We ran r2SCAN on chalcopyrite ZGP (space group No. 122) and found that its magnetization M is 0.00 Bohr magnetons per atom.

We ran r2SCAN on GeNb2O5 (space group No. 2) (remark: the magnetic order is undecided) and found that its magnetization M is 0.01 Bohr magnetons per atom.

When TiMoCo2Ge2 (space group No. 122) is calculated with r²SCAN+rVV10, the magnetization M is 0.00 Bohr magnetons per atom.

When Ni3Ga2Ge (space group No. 19) is calculated with r2SCAN, the magnetization M is 0.00 Bohr magnetons per atom.